Calculated properties

Cu(111) (clean surface), C atom (in CH3In; bonded to 3 H and In) of reacted InMe3 (split into CH3In (on Cu) and 2 × CH3 (on Cu)), coverage 1.14 per nm² | PBEsol ΔSCF on r2SCAN+rVV10 geometries (remark: not checked against measurements; other products may be lower; the hole is probably overscreened in this small cell; a charge-transfer final state, so the main line may lie higher) | C 1s CLS (ref.: C bonded to 3 H and In in InMe3 gas, WF of adsorbate-free surface added): -0.54 eV
bare non-crystalline InGaZnO4, C atom (bonded to 3 H and N; C-N 1.47 Å) of intact adsorbed (3-dimethylaminopropyl)dimethylindium, coverage 0.86 per nm² | PBEsol ΔSCF on r2SCAN+rVV10 geometries (remark: not checked against measurements; one small patch, and a learned potential made the glass; partly dissociated, with a bond stretched by over 18%; at best metastable, as a reacted form is lower) | core-level C 1s binding-energy shift (relative to C bonded to 3 H and N in gaseous InMe2(dmp)): 1.12 eV
TiSi2(001) (Strukturbericht C54, clean surface), C atom (in C4F5; bonded to 2 F and 2 C; one of 2 alike) of reacted octafluorocyclobutane (split into F (on Ti), C4F5 (on Ti) and 2 × F (on Si and Ti)), coverage 0.64 per nm² | PBEsol ΔSCF on r2SCAN+rVV10 geometries (remark: not checked against measurements; the thin slab distorts; the surface is metastable, as it has a lower form; other products may be lower) | core-level C 1s binding-energy shift (relative to C bonded to 2 F and 2 C in gaseous C4F8, after adding the adsorbate-free surface's work function): -4.20 eV
diamond (carbon), Ti_C defect, charge 0, atom: C with 4 C at 1.53 to 1.58 Å and 1 Ti at 2.54 Å, 2.5 Å from the defect | PBEsol ΔSCF on r2SCAN geometries (remark: such values missed their lab check) | binding-energy shift of the C 1s photoemission peak from its position in the defect-free material: 0.49 eV
(100) surface of Si0.5Ge0.5 with each dimer capped by OH at silicon and H at germanium, the groups alternating sides along the row, C atom (in C5H8O2; bonded to O and 2 C) of reacted acetylacetone (enol) (inserted into a surface Ge-Si bond), coverage 0.82 per nm² | HSE06 ΔSCF on r2SCAN+rVV10 geometries (remark: not checked against measurements; one random arrangement of the alloy; other products may be lower; less sure, as electrons probably drifted into a level that the hole pulls down) | C 1s core-electron binding energy shift (ΔCEBE) relative to C attached to O and 2 C in gas-phase 2,4-pentanedione, with bond lengths to heavy atoms of 1.31, 1.38 and 1.49 Å: -2.28 eV
Mo(110) (clean surface), C atom (bonded to H, O and C, and to 2 Mo of the surface) of intact adsorbed butanal, coverage 0.89 per nm² | PBEsol ΔSCF on r2SCAN+rVV10 geometries (remark: not checked against measurements) | core-level C 1s binding-energy shift (relative to C bonded to H, O and C in gaseous butanal, after adding the adsorbate-free surface's work function): -3.21 eV
dried amorphous SiO2, with strained, exposed Si and 1.4 free OH per nm², C atom (in C4F6; bonded to F and 2 C, and to Si of the surface) of reacted hexafluorobutadiene (inserted into a surface Si-O bond), coverage 0.69 per nm² | r2SCAN ΔSCF on r2SCAN+rVV10 geometries (remark: not checked against measurements; one small patch, and a learned potential made the glass; the surface is metastable, as it has a lower form; other products may be lower) | core-level C 1s binding-energy shift (relative to C bonded to 2 C and F in gaseous C4F6): -0.85 eV | initial-state part of the C 1s shift (relative to C bonded to 2 C and F in gaseous C4F6): 0.21 eV | final-state (screening) part of the C 1s shift (relative to C bonded to 2 C and F in gaseous C4F6): -1.06 eV
bare W(110), C atom (bonded to 2 O and C, and to W of the surface) of intact adsorbed EtCOOH, coverage 0.88 per nm² | RPBE ΔSCF on r2SCAN+rVV10 geometries (remark: not checked against measurements) | C 1s binding energy plus adsorbate-free surface work function, minus the 1s binding energy of C bonded to 2 O and C in gaseous propionic acid: -3.56 eV
surface-hydroxylated m-HfO2(-111) (2.3 OH_t and 2.3 OH_br per nm²), C atom (in C4H10O3P; bonded to 3 H and C) of reacted BuPO3H2 (split into C4H10O3P (on Hf) and H (on O)), coverage 0.76 per nm² | PBEsol ΔSCF on r2SCAN+rVV10 geometries (remark: not checked against measurements; other products may be lower) | core-level C 1s binding-energy shift (relative to C bonded to 3 H and C in gaseous BuPO3H2): -0.31 eV
clean TiN(100) slab, C atom (bonded to 3 H and C; one of 2 alike) of intact adsorbed tricarbonyl(2,3-dimethylbutadiene)ruthenium, coverage 0.86 per nm² | r2SCAN ΔSCF on r2SCAN+rVV10 geometries (remark: not checked against measurements; the hole is probably overscreened in this small cell; a charge-transfer final state, so the main line may lie higher) | core-level C 1s binding-energy shift (relative to C bonded to 3 H and C in gaseous Ru(dmbd)(CO)3, after adding the adsorbate-free surface's work function): -2.28 eV | final-state (screening) part of the C 1s shift (relative to C bonded to 3 H and C in gaseous Ru(dmbd)(CO)3, after adding the adsorbate-free surface's work function): -1.52 eV
bare Ru(0001), C atom (bonded to 3 H and N; one of 3 alike) of intact adsorbed NMe3, coverage 0.99 per nm² | PBEsol ΔSCF on r2SCAN+rVV10 geometries (remark: not checked against measurements) | core-level C 1s binding-energy shift (relative to C bonded to 3 H and N in gaseous NMe3, after adding the adsorbate-free surface's work function): -0.72 eV
SiO2 on the polar faces of 4H-SiC, C atom (bonded to 1 C at 1.47 Å and 3 Si at 1.83 to 1.92 Å; bonded to the added C; 3.4 Å into the 4H-SiC from the interface at the C face (000-1) of 4H-SiC) at interstitial C (charge -1; spin moment 1 μB; 2.2 Å into the 4H-SiC from the interface at the C face (000-1) of 4H-SiC) in a stack | r2SCAN ΔSCF on HSE06 geometries (remark: atoms' shifts narrowly missed their lab check; one small model of the interface; the mean of any spin-split line) | ΔBE (C 1s, same atom, with defect minus without): -0.44 eV
monoclinic gallium oxide, C_i defect, charge +2, atom: C with 2 O at 1.27 to 1.31 Å and 1 Ga at 1.96 Å, part of the defect | r2SCAN ΔSCF (remark: such values missed their lab check; less sure, as charge may have moved towards the hole) | C 1s XPS chemical shift vs. interstitial C (q = +4): -3.32 eV | final-state component of the C 1s CLS (vs. C_i with q = +4): -0.23 eV
hydroxylated α-Al2O3 (0001) facet with bridge-bonded OH at a surface concentration of 15.3/nm², C atom (in C8H10O2Ru; bonded to 3 H and C; one of 2 alike) of the adsorbed product of the step Ru(dmbd)(CO)3 → Ru(dmbd)(CO)2* + CO (dmbd = 2,3-dimethylbutadiene), coverage 0.73 per nm² | PBEsol ΔSCF on r2SCAN+rVV10 geometries (remark: not checked against measurements; the product may have lower forms) | core-level C 1s binding-energy shift (relative to C bonded to 3 H and C in gaseous Ru(dmbd)(CO)3): -1.10 eV
AlN(10-10) with 1 ML of NH2 on Al and 1 ML of H on N (1 ML = one per top-layer atom of that element), C atom (in CH5AlN; bonded to 3 H and Al) of the adsorbed product of the step N-AlMe2* + NH3 → N-AlMe(NH2)* + CH4 (earlier: AlMe3 monomer binds at N-H and loses Me as CH4), coverage 1.08 per nm² | HSE06 ΔSCF on r2SCAN+rVV10 geometries (remark: not checked against measurements; the product may have lower forms) | C 1s binding energy shift relative to C bonded to 3 H and Al in gas-phase trimethylaluminum: -1.59 eV
β-Si3N4(0001) with 6.0 NH2 and 6.0 NH per nm², C atom (in C4H10AlO; bonded to 3 H and C; one of 2 alike) of the adsorbed product of the step N-H* + AlMe2(OiPr) → N-AlMe(OiPr)* + CH4, coverage 0.67 per nm² | HSE06 ΔSCF on r2SCAN+rVV10 geometries (remark: not checked against measurements; the product may have lower forms) | C 1s BE shift from gas-phase Al(CH3)2(OiPr) (reference atom: C bonded to 3 H and C): -1.58 eV
clean Si(100)-p(2×2) with buckled dimers, C atom (bonded to 3 H and S) of intact adsorbed MeSH, coverage 0.85 per nm² | PBEsol ΔSCF on r2SCAN+rVV10 geometries (remark: not checked against measurements; at best metastable, as a reacted form is lower; less sure, as electrons probably drifted into a level that the hole pulls down) | core-level C 1s binding-energy shift (relative to C bonded to 3 H and S in gaseous MeSH): -1.01 eV
zinc-blende ZnS(110), with one H2S for each top Zn, a third of them split into SH and H, C atom (in C6H18HfN3; bonded to 3 H and N; one of 6 alike) of the adsorbed product of the step S-H* + Hf(NMe2)4 → S-Hf(NMe2)3* + HNMe2, coverage 0.82 per nm² | r2SCAN ΔSCF on r2SCAN+rVV10 geometries (remark: not checked against measurements; the surface is metastable, as it has a lower form; the product may have lower forms) | core-level shift (CLS) of C 1s referenced to the C atom with 3 H and one N as nearest neighbors in an isolated Hf(NMe2)4 molecule: -0.75 eV | ΔBE_initial(C 1s) relative to C bound to 3 H and N in gas-phase TDMAHf: 0.12 eV | C 1s BE shift, final-state part (ref. C bonded to 3 H and N in TDMAH gas): -0.87 eV
Ir(111) (clean surface), C atom (bonded to 3 H and C) of intact adsorbed BuSH, coverage 0.98 per nm² | PBEsol ΔSCF on r2SCAN+rVV10 geometries (remark: not checked against measurements) | core-level C 1s binding-energy shift (relative to C bonded to 3 H and C in gaseous BuSH, after adding the adsorbate-free surface's work function): -0.89 eV
structurally distorted (100)-oriented cubic TaN with a bare surface, C atom (bonded to 3 H and C) of intact adsorbed acetic acid, coverage 0.65 per nm² | RPBE ΔSCF on r2SCAN+rVV10 geometries (remark: not checked against measurements; the thin slab distorts; the surface is metastable, as it has a lower form; the slab is probably too thin, so it may be 0.4 eV off; at best metastable, as a reacted form is lower) | EB(C 1s) + Φ(adsorbate-free surface) − EB(C 1s, C bonded to 3 H and C in AcOH gas): -2.45 eV
clean GaN(10-10) slab, C atom (in C6H18HfN3; bonded to 3 H and N; one of 6 alike) of the adsorbed product of the step Hf(NMe2)4 → Hf(NMe2)3* + NMe2*, coverage 1.01 per nm² | HSE06 ΔSCF on r2SCAN+rVV10 geometries (remark: not checked against measurements; the product may have lower forms) | core-level shift (CLS) of C 1s referenced to the C atom with 3 H and one N as nearest neighbors in an isolated Hf(NMe2)4 molecule: 0.34 eV
Rh(111) (clean surface), C atom (bonded to H and 2 C, and to Rh of the surface) of intact adsorbed acetylacetone (enol), coverage 1.01 per nm² | PBEsol ΔSCF on r2SCAN+rVV10 geometries (remark: not checked against measurements) | core-level C 1s binding-energy shift (relative to C bonded to H and 2 C in gaseous Hacac, after adding the adsorbate-free surface's work function): -0.66 eV
OH-terminated 4H-SiC(0001) (one OH per surface Si atom), C atom (in C5H9N2, which has no bond to the surface; bonded to H and 2 N) of reacted 1,3-dimethylimidazol-2-ylidene (turned into C5H9N2 (with H from the slab, with no bond to the surface)), coverage 1.02 per nm² | PBEsol ΔSCF on r2SCAN+rVV10 geometries (remark: not checked against measurements; an idealized termination; other products may be lower) | core-level C 1s binding-energy shift (relative to C bonded to 2 N in gaseous IMe): 2.33 eV
(OH + H)/Ge(100)-(2×1) (one pair per dimer, all OH on one side of the row), C atom (in C3H9Si; bonded to 3 H and Si; one of 3 alike) of the adsorbed product of the step O-H* + SiMe3(NMe2) → O-SiMe3* + HNMe2, coverage 0.78 per nm² | r2SCAN ΔSCF on r2SCAN+rVV10 geometries (remark: not checked against measurements; the product may have lower forms) | ΔBE(C 1s) vs. C bonded to 3 H and 1 Si in Me3SiNMe2(g): -1.18 eV | C 1s core-electron binding-energy shift excluding final-state relaxation, relative to C coordinated by 3 H and Si in gas-phase SiMe₃(NMe₂): 0.14 eV | ΔBE_FS(C 1s) (final-state term, vs C bonded to 3 H and Si in gas-phase Me3SiNMe2): -1.32 eV
pristine monoclinic ZrO2(-111), C atom (in C6H18N3Zr; bonded to 3 H and N; C-N 1.46 Å) of reacted Zr(NMe2)4 (split into C6H18N3Zr (on O and Zr) and C2H6N (on Zr)), coverage 0.75 per nm² | HSE06 ΔSCF on r2SCAN+rVV10 geometries (remark: not checked against measurements; other products may be lower) | carbon 1s binding energy minus that of carbon bonded to 3 hydrogen atoms and one nitrogen atom in gaseous Zr(NMe2)4: -0.86 eV
OH-terminated anatase TiO2(001) (4.7 terminal OH nm⁻²), C atom (in C2H5Zn; bonded to 3 H and C) of the adsorbed product of the step O-H* + ZnEt2 → O-ZnEt* + C2H6, coverage 0.78 per nm² | HSE06 ΔSCF on r2SCAN+rVV10 geometries (remark: not checked against measurements; the real surface's full reconstruction is left out; the product may have lower forms) | core-level C 1s binding-energy shift (relative to C bonded to 3 H and C in gaseous ZnEt2): -0.78 eV
clean RuAl(110) slab, C atom (bonded to 3 H, and to Al and 2 Ru of the surface) of intact adsorbed CH3, coverage 1.00 per nm² | r2SCAN ΔSCF on r2SCAN+rVV10 geometries (remark: not checked against measurements) | shift in C 1s core ionisation energy (binding energy plus adsorbate-free surface work function) relative to carbon attached to 4 H in CH4 gas: -2.00 eV | carbon 1s chemical shift (initial-state part, relative to carbon bonded to 4 H in CH4 vapour, after adding the work function of the surface without adsorbates): 2.23 eV | core-hole screening part of ΔEB(C 1s) relative to C coordinated by 4 H in CH4(g), with the adsorbate-free work function Φ added: -4.23 eV
Al2O3 on (0001) 4H-SiC, C atom (bonded to 3 Si at 1.87 to 1.90 Å and 1 Al at 1.99 Å; 3.0 Å from the defect's centre; 0.8 Å into the 4H-SiC from the interface at the C face (000-1) of 4H-SiC) at a C dangling bond (backed by three Si) (charge 0; spin moment 1 μB; 1.1 Å into the 4H-SiC from the interface at the C face (000-1) of 4H-SiC) in a stack | HSE06 ΔSCF (remark: atoms' shifts narrowly missed their lab check; one small model of the interface; the mean of any spin-split line) | C 1s core-level shift relative to the mean binding energy inside defect-free 4H-SiC: 0.11 eV